{"compound": "HfZr2BC", "space_group": "C2/c", "method": "r²SCAN", "mean bond length at the C site for 6-fold coordination [angstrom]": 2.337, "mean bond length at the B site for 6-fold coordination [angstrom]": 2.386}
{"compound": "Nb4CN3", "space_group": "Fmm2", "method": "r²SCAN", "mean bond length at the C site for 6-fold coordination [angstrom]": 2.235}